Computed values

Q: What does r2SCAN+rVV10 give for Nb_4 cluster on the clean TaC(100) surface (lowest-energy 3D or upright configuration) (remark: the program warned about an electronic state)?
A: The shortest Nb-Nb bond length in the cluster is 2.59 angstrom, the shortest distance to a surface C atom is 2.07 angstrom, the Q_Bader of the cluster is 1.10 e, the net Hirshfeld spin moment of the cluster is 2.4 μ_B and the cluster–substrate binding energy excluding the relaxation of the detached cluster (positive = bound) is 9.11 eV.

Task: estimate the PBEsol result for Nb6/Rh(111) (most stable of the structures adsorbed flat).
Answer: shortest Nb-Nb bond length in the cluster 2.71 angstrom, shortest distance to a surface Rh atom 2.30 angstrom, Q_Bader of the cluster 3.65 e, net Hirshfeld spin moment of the cluster 0.8 μ_B and cluster–substrate binding energy excluding the relaxation of the detached cluster (positive = bound) 26.22 eV